Calculated properties

We ran DFT-r2SCAN on an N vacancy in a stack of amorphous SiO2 between TaN(001) electrodes with 4.0 more O per nm² (in the electrode's outer plane at interface 1, at a site bonded to 5 Ta, 8.0×10¹³ per cm²) (remark: one site in one model; only its sign was checked against measurements) and found that its electron Schottky barrier shift (positive if the effective work function rises) is -0.02 eV.